Task: estimate the PBEsol ΔSCF on r2SCAN+rVV10 geometries result for a surface Hf atom (bonded to 3 O and 4 F, and to O of the adsorbate; 2.1 Å below the adsorbate-free surface's top heavy atom) beside intact adsorbed EtCOOH on fluorinated m-HfO2(-111) at a coverage of 18.3 F atoms nm⁻² (adsorbed at a surface density of 0.76 × 10¹⁴ per cm²) (remark: its lab check passed, but had no case like this; the surface is metastable, as it has a lower form; its calibration, in a metal, may not carry over; a bond of the surface opens; less sure for a transition metal in a compound).
Answer: binding energy Eb of the hafnium 4f7/2 level with respect to the vacuum level of the surface without adsorbates (calibrated to one measured line) 24.31 eV